First-principles data

When the reaction N-H* + SiMe3(OMe) → N-SiMe3* + MeOH (SiMe3(OMe) = methoxytrimethylsilane) on a-Si3N4 with an areal density of 4.3 per nm² for NH2 and 4.3 per nm² for NH (1.16 nm² cell) is calculated with optB88-vdW//r2SCAN+rVV10 (remark: r2SCAN+rVV10 missed its lab check on barriers; a higher saddle may lie on the way; its edge-sharing tetrahedra may be unusually reactive; one patch of a glass that a learned potential made; the slab has a lower form), the activation barrier (from the adsorbed state) is 1.35 eV and the transition-state energy (relative to the separated reactants) is 0.52 eV.
When the reaction O-[C4H12NSi]* + Ru(acac)3 → O-Ru(acac)2* + [C4H12NSi]acac (Ru(acac)3 = tris(acetylacetonato)ruthenium) at a full inhibitor layer of bis(dimethylamino)dimethylsilane (bound by SiMe2(NMe2)2 + H* → SiC4H12N* + C2H7N; 0.7 per nm²) on methylated amorphous SiO2 (a model of SiOCH), with 2.8 Si-CH3 and 1.4 OH per nm² (1.45 nm² cell) is calculated with r2SCAN+rVV10 (remark: not checked against measurements; a higher saddle may lie on the way; crowded by its periodic images; one patch of a glass that a learned potential made; the slab may have a lower form), the activation barrier (from the adsorbed state) is 3.54 eV.
When the etch step (*Si)2(*SiCl)Si• + BCl3(g) → (*Si)2(*SiCl)SiCl + BCl2(g) (the dangling bond taking Cl from BCl3) on Si(100)-(2×1), with one Cl on each dimer atom (1.18 nm² cell) is calculated with HSE06-D3(BJ)//r2SCAN+rVV10 (remark: this method missed its lab check on barriers; semilocal DFT tends to lower or remove radicals' barriers), the activation barrier (from the adsorbed state) is 1.15 eV, the transition-state energy (relative to the separated reactants) is 0.77 eV, the reverse barrier (from the adsorbed products) is 0.13 eV and the overall barrier (largest rise from any state to a later one, desorption included) is 1.29 eV.
We ran ωB97M-V//r2SCAN+rVV10 on the reaction O-H* + (O)2Zr(C5H5)(NMe2)* → (O)3Zr(C5H5)* + HNMe2 (later ligand exchange; following O-H* + ZrCp(NMe2)3 → O-Zr(C5H5)(NMe2)2* + HNMe2 and then O-H* + O-Zr(C5H5)(NMe2)2* → (O)2Zr(C5H5)(NMe2)* + HNMe2; the grafted Zr is bonded to three O of the surface) on hydroxylated m-ZrO2(-111) (4.5 bridging OH nm⁻²) (1.33 nm² cell) (remark: r2SCAN+rVV10 missed its lab check on barriers) and found that its activation barrier is 1.27 eV, its reverse barrier (from the adsorbed products) is 0.81 eV and its overall barrier (largest rise from any state to a later one, desorption included) is 1.62 eV.
We ran HSE06-D3(BJ)//r2SCAN+rVV10 on the etch step (*Ge)SiCl3 + *Ge-Cl → *Ge-*Ge + SiCl4(g), where the two that stay were already bonded before the step (SiCl4 leaving, with a neighbour's Cl; once the site has reacted with 2 HCl) on Si0.5Ge0.5(100)-(2×1):Cl (one Cl per dimer atom) (at the Si that starts bonded to Cl at 2.03, Cl at 2.03, Cl at 2.04 and Ge at 2.43 Å, whose 2.43 Å bond breaks, 1.22 nm² cell) (remark: r2SCAN+rVV10 missed its lab check on barriers; includes the strain of a crowded layer; one random arrangement of the alloy) and found that its activation barrier is 1.23 eV.
When the ligand transfer F* + HI → I* + HF, which hands I to a top Al atom (originally bonded to 3 O and 3 F) on fluorinated α-Al2O3(0001) with 15.3 F/nm² (1.37 nm² cell) is calculated with HSE06-D3(BJ)//r2SCAN+rVV10 (remark: r2SCAN+rVV10 missed its lab check on barriers; a lower path may exist), the activation barrier (from the adsorbed state) is 3.54 eV, the transition-state energy (relative to the separated reactants) is 3.30 eV, the reverse barrier (from an intermediate) is 1.94 eV and the overall barrier (largest rise from any state to a later one, desorption included) is 3.54 eV.